Computed values

Q: What does optB86b-vdW give for Na2LiTaS4 in P-42m, tetragonal?
A: The computed minimum vertical band gap is 3.229 eV.

Task: estimate the LDA+U result for CuF3 in C2/m, monoclinic (-2.4% biaxial strain in the (001) plane, other dimensions held).
Answer: magnetic moment per atom 0.50 μ_B/atom

Task: estimate the PET-OMat-S (machine-learned potential) result for CaPb4Se3S2 in Cm, monoclinic.
Answer: mean atomic volume 28.2 Å3/atom

Task: estimate the PBEsol result for WTaSi2 in P-6m2, hexagonal (remark: without LO-TO splitting).
Answer: top zone-centre optical mode 424 cm⁻¹

Task: estimate the rVV10 result for W3MoS3Se5 in P3m1, trigonal (-1% biaxial strain in the (0001) plane).
Answer: strain energy Es 2.932 meV per atom and average in-plane stress (tensile positive) -2.351 GPa

Q: What does PBEsol give for Y3Rh2In in P4/mmm, tetragonal?
A: The ρ0λ along c is 24.91 10⁻¹⁶ Ω m².

Task: estimate the HSE06 result for CaZnP in C2/m, monoclinic (+2% uniaxial strain along [010]) (remark: without LO-TO splitting).
Answer: top zone-centre optical mode 284 cm⁻¹

Task: estimate the PBEsol result for Au2AgPdIn2 in P-4m2, tetragonal.
Answer: E_f -0.11 eV per atom

Task: estimate the HISS result for Co2HfSi2 in I4/mmm (+2% biaxial strain in the (110) plane) (remark: without LO-TO splitting).
Answer: top zone-centre optical mode 503 cm⁻¹

Q: What does r2SCAN give for RbBH4 in F-43m, cubic (on the lattice of CsBH4)?
A: The computed Eg is 6.29 eV.

Task: estimate the HSE06 result for Cd2SnSiAs4 in I-42m, tetragonal (+1.2% uniaxial strain along [100]).
Answer: strain energy Es 0.594 meV per atom and uniaxial stress σ (positive in tension) 0.615 GPa

Task: estimate the WC result for MgLiTe2 in Amm2.
Answer: computed Eg 0.00 eV

Task: estimate the BLYP result for In4SbPBi2 in I-4, tetragonal.
Answer: mean atomic volume 38.2 Å3/atom

Q: What does SevenNet-l3i5 (machine-learned potential) give for B4PAs2Sb in R3m (+1% biaxial strain in the (11-20) plane, other dimensions held)?
A: The lowest zone-center optical phonon frequency (negative if imaginary) is 79.21 cm⁻¹.

Q: What does HSE06+BSE give for InAl2N3 in Imm2, orthorhombic?
A: The RI at 589 nm (incl. excitons) is 2.374.

Q: What does r2SCAN give for In6P2As3Sb in P3m1, trigonal?
A: The mean atomic volume is 28.6 Å3/atom.

Q: What does LDA give for Mn2FeNi in Pmm2, orthorhombic (at 4 GPa)?
A: The mean atomic volume is 9.8 Å3/atom.

Task: estimate the SCAN+rVV10 result for YAgSe2 in P-421m, tetragonal.
Answer: electron effective mass 0.36 m_e

Task: estimate the PET-OMat-S (machine-learned potential) result for Hg3Se2Te in P3m1, trigonal.
Answer: E_f -0.17 eV per atom

Q: What does PBEsol give for Fe4Ir in I4/m, tetragonal (+1% uniaxial strain along [110])?
A: The mean atomic volume is 11.8 Å3/atom.

Task: estimate the HSE12s result for V4WRu in P4/mmm, tetragonal.
Answer: electronic density of states near the Fermi level (within about 0.2 eV) 0.537 states/eV per atom

Task: estimate the PBEsol result for ScIn2AlN4 in I-4, tetragonal.
Answer: n_avg (long-wavelength limit, mean over directions) 2.563

Q: What does HSE06 give for Sr4Cd4SiGe3 in I4mm, tetragonal (on the lattice of Ca4Cd4SiGe3)?
A: The electronic density of states near the Fermi level (within about 0.4 eV) is 0.171 states/eV per atom.

Task: estimate the r2SCAN+D3(BJ)-ATM result for MgZnHfO4 in Cm.
Answer: directionally averaged hole effective mass (harmonic mean) 1.131 m_e and highest zone-center phonon frequency of the computed cell 742.6 cm⁻¹

Task: estimate the mBEEF result for MgSbS2Cl in C2/m, monoclinic.
Answer: E_f -1.08 eV per atom

Q: What does rev-vdW-DF2 give for CaAuSi in P-6m2 (on the lattice of SrAuSi)?
A: The electronic density of states near the Fermi level (within about 0.2 eV) is 0.474 states/eV per atom and the mean Fermi velocity ⟨vF⟩ is 6.457 10⁵ m/s.

Q: What does PBEsol give for Co4RuWSi4 in Cmmm, orthorhombic?
A: The E_f is -0.20 eV per atom.

Task: estimate the PBEsol result for CaAg2SiS3Se in P1, triclinic (remark: without LO-TO splitting).
Answer: top zone-centre optical mode 504 cm⁻¹

Q: What does LDA (VWN) give for Ba2ZrNbO6 in Fm-3m, cubic (at 6 GPa)?
A: The electronic density of states near the Fermi level (within about 0.2 eV) is 0.201 states/eV per atom.

Q: What does HSE06 give for ordered InAs0.25P0.75 in Pm-3m, cubic (-1% uniaxial strain along [110])?
A: The lowest zone-center optical phonon frequency (negative if imaginary) is 43.47 cm⁻¹.

Task: estimate the PET-OMat-S (machine-learned potential) result for AlPtNiZn in I-4m2, tetragonal.
Answer: C44 83.87 GPa, polycrystalline Poisson's ratio ν (Hill average) 0.330, longitudinal wave velocity of the polycrystalline aggregate 4.872 km/s, polycrystalline transverse sound velocity 2.454 km/s and θD from the mean sound velocity 345.0 K

Q: What does PET-OMat-S (machine-learned potential) give for InAu2Sb in R-3m, rhombohedral (remark: doubtful: it relaxed to a cell whose proportions differ from the given one's by over 8%)?
A: The E_f is -0.10 eV per atom.